According to DFT-PBEsol, a thin film exposing the (0001) face of Co2 Ir2 Ru1 (film thickness ~10 Å, plane indexed on the ordered lattice) has a near-Fermi-level density of states (DOS, window half-width ≈ 0.2 eV) of 1.547 states/eV per atom, a spin polarisation in the vicinity of the Fermi level of -7.31 % and a highest spin moment of any atom of 1.254 μB.

According to DFT-PBEsol, a (0 1 0)-oriented Cd2 Hg1 Se1 Te2 surface (Cmc2<sub>1</sub>) (slab thickness = 3.9 Å) has a calculated direct gap E<sub>g</sub>,dir of 1.469 eV.

According to DFT-HSE06, neutral v<sub>B</sub> (next to 1 As and 3 Sb) in As3 B5 P1 Sb1 (R3m) (40-atom host supercell) has a calculated gap between the highest occupied and lowest unoccupied levels of 0.000 eV.

At the DFT-r2SCAN level, Co2 Ir1 Ni3 Rh2 (Fmmm) shows a mean nearest-neighbour (NN) distance of cobalt for a coordination number of 12 of 2.588 Å.

According to DFT-r2SCAN, a (0 1 0)-oriented Cd3 Cl2 O2 surface (P2<sub>1</sub>/c) (slab thickness = 10.1 Å) has a calculated electronic band gap of 1.81 eV.

At the DFT-HSE06 level, a (10-11)-oriented Ca4 Pt3 surface (R-3m) (slab thickness = 12.4 Å) shows an E<sub>vac</sub> − E<sub>F</sub> of 2.61 eV.

At the HISS level, neutral v<sub>Pd</sub> in Lu1 Pd2 Si2 (I4/mmm) (25-atom host supercell) shows a near-Fermi-level density of states (DOS, window half-width ≈ 0.4 eV) of 0.352 states/eV per atom.

According to DFT-r2SCAN, the (001) surface of Ag4Cu (C2/m) (11.4 Å film) has a mean NN distance of 2.687 Å, an extent of the slab's atomic coordinates along the surface normal of 10.11 Å and a smallest interatomic separation of 2.462 Å.

At the DFT (LDA) level, a (0 1 0)-oriented La4 N2 O3 surface (C2/m) (slab thickness = 5.5 Å) shows an electron affinity χ of 2.47 eV.

According to optB88-vdW, a neutral Sn-on-Ag antisite in MgAg2Sn (P4/mmm) (32-atom cell) has a near-Fermi-level density of states (DOS, window half-width ≈ 0.4 eV) of 0.320 states/eV per atom.

According to sX-LDA, the (1 0 0) surface plane of Sr<sub>2</sub>CeO<sub>4</sub> (distrontium cerate) (Pbam) (slab thickness = 12.1 Å) has an electron affinity χ of 2.88 eV.

At the DFT-PBEsol level, neutral v<sub>Sn</sub> in I3 In1 Sn1 (R-3) (30-atom simulation cell, with respect to the elemental phases) shows a defect formation energy of 0.86 eV.